{"formula": "Ag", "sg": "No. 225", "case": "Co dissolved", "xc": "r²SCAN", "remark": "this method missed its lab check on differences between solutes", "equilibrium vacancy-mechanism diffusion activation energy Q, measured from its lowest-energy site [eV]": 1.52}